Calculated properties

Calculations on SnGe2SSe2 (space group P3m1) with WC yield a calculated smallest direct gap of 0.198 eV.